DFT results

Crystal & System & Functional & Remark & Reaction energy of the ligand uptake step [eV] \\
\hline
GaF$_{3}$(01$\bar{1}$2) at its fivefold site & reaction Ga* + pyridine(g) → Ga(py)* (py = pyridine) at a top Ga atom (originally bonded to 5 F), 2.01 nm² cell & ωB97M-V//r2SCAN+rVV10 & not checked against measurements & -2.24 \\
fluorine-terminated m-ZrO$_{2}$($\bar{1}$11) with a F surface density of 18.0 nm⁻² & reaction Zr(OiPr)2* + F* + iPrOH(g) → Zr(OiPr)3* + HF(g) at a top Zr atom (originally bonded to 6 F; already out on the surface, 6.4 Å from its lattice site), in a rebuilt form of the surface, 1.33 nm² cell & ωB97M-V//r2SCAN+rVV10 & not checked against measurements; includes a rearrangement of the surface; the surface has many rebuilt forms, and lower ones may exist; the surface is metastable, as it has a lower form & 0.01 \\
ZnF2(101) & reaction ZnCl* + F* + SiCl4(g) → ZnCl2* + SiFCl3(g) at a top Zn atom (originally bonded to 5 F), 1.32 nm² cell & RPBE//r2SCAN+rVV10 & not checked against measurements; a state may be metastable & -0.59 \\
β-Si3N4(0001) with 6.0 F and 6.0 NH per nm² & reaction Si* + F* + H(Me2amd)(g) → Si(Me2amd)* + HF(g) (Me2amd = N,N'-dimethylacetamidinate) at a top Si atom (originally bonded to 3 N and 1 F), 1.50 nm² cell & HSE06-D3(BJ)//r2SCAN+rVV10 & not checked against measurements & 0.90 \\
FeF$_{3}$(01$\bar{1}$2) at its fivefold site & reaction Fe* + F* + Sn(acac)2(g) → Fe(acac)* + SnF(acac)(g) at a top Fe atom (originally bonded to 5 F), 1.33 nm² cell & HSE06-D3(BJ)//r2SCAN+rVV10 & not checked against measurements & -0.97 \\
clean GeO$_{2}$(110) (rutile) & reaction Ge(hfac)2* + Hhfac(g) → Ge(hfac)3* + H* (on O) at a top Ge atom (originally bonded to 5 O), 1.43 nm² cell & rev-vdW-DF2//r2SCAN+rVV10 & not checked against measurements; a state may be metastable; crowded by its periodic images; sensitive to the slab's thickness & -0.80 \\
HfF$_{4}$(100) carrying one additional HfF$_{4}$ formula unit & reaction HfI* + F* + SiI4(g) → HfI2* + SiFI3(g) at the added Hf atom (originally bonded to 6 F), 1.52 nm² cell & rev-vdW-DF2//r2SCAN+rVV10 & not checked against measurements & -0.07 \\
bare rutile SnO2(110) & reaction Sn(CF3COO)3* + CF3COOH(g) → Sn(CF3COO)4* + H* (on O) at a top Sn atom (originally bonded to 5 O), 1.29 nm² cell & RPBE//r2SCAN+rVV10 & not checked against measurements; a state may be metastable; crowded by its periodic images; sensitive to the slab's thickness & 0.31 \\